First-principles data

interstitial O2 molecule in a-InGaZnO of composition In:Ga:Zn = 1:1:2, at a site beside a void where it rests at charge 0 as a triplet O2 molecule, with O bonded to no metal, and O bonded to no metal, Fermi level at the conduction band minimum, against O2 gas by DFT (r2SCAN) (remark: a learned potential made the glass; not checked against measurements, and a related check on crystals missed; without dispersion; one site in one model) → formation energy (charge 0) 0.09 eV, formation energy (charge -1) -0.58 eV, formation energy (charge -2) -0.62 eV
NH3 adsorbate on a clean bixbyite In2O3(111) slab, coverage 0.56 per nm², intact by RPA+rSE@PBEsol//r2SCAN+rVV10 → adsorption energy (negative if bound) -1.01 eV